DFT results

Calculations on Br₈In₃MnNa₃ (space group R3̄m) with r2SCAN+U+rVV10 yield a VB1–VB2 splitting in the spin channel of the VBM of 0.22 eV.

With r2SCAN, we obtain for La₂O₆ScY (space group P2₁/c) a bulk modulus B of 156 GPa.

Calculations on LaFeNiP2 (space group I-4m2) with r2SCAN yield a Ni-site Vzz of 0.09 ×10²¹ V/m², a Ni-site field-gradient asymmetry parameter of 0.06, an absolute value of the nuclear quadrupole coupling constant of nickel of 0.352 MHz, a maximum nickel nuclear quadrupole resonance (NQR) frequency of 0.176 MHz, a P-site Vzz of 1.73 ×10²¹ V/m² and a P-site field-gradient asymmetry parameter of 0.52.

With r2SCAN, we obtain for GaIr₄La₂Sb₃ (space group P4̄m2) a cell volume per atom of 21.0 Å³ per atom.

Calculations on CNTi₆ (space group P3̄1c) with r2SCAN yield a closest Ti–N contact distance of 2.07 angstrom and a closest Ti–C contact distance of 2.10 angstrom.

Calculations on MnO₄SiZn (space group Cmcm) with r2SCAN+U yield an O 2p orbital occupancy per atom of 5.2 and a mean energy of the filled oxygen 2p states measured from the valence band edge of -4.15 eV.

Calculations on Y3VO5(OH)3 (space group P21/m) with r2SCAN+U yield a magnetic polarization J of 0.072 T.

Calculations on FeGa₂Ni₉ (space group P4/mmm) with r2SCAN yield a bulk modulus B of 205 GPa.